First-principles data

With DFT-HSE06, we obtain for the (Hf_Al + Sc_Al) complex in AlN (aluminum nitride) (ground-state configuration in each charge state) (remark: its two charges lie on unlike sites or axes; not checked against measurements) a defect level E(0/-1) − Ev, hydrostatic strain with ΔV/V₀ = -1.5% of 5.159 eV, a defect level E(0/-1) − Ev, hydrostatic strain with ΔV/V₀ = +1.5% of 5.148 eV, an ε(0/-1) − E_VBM at -2% biaxial (001) strain of 5.585 eV, an ε(0/-1) − E_VBM at +2% biaxial (001) strain of 4.759 eV, a thermodynamic transition level (0/-1) relative to the valence band maximum, uniaxial stress along [100] giving -1% strain, energetically preferred orientation of 5.250 eV and a thermodynamic transition level (0/-1) relative to the valence band maximum, uniaxial stress along [100] giving +1% strain, energetically preferred orientation of 5.087 eV.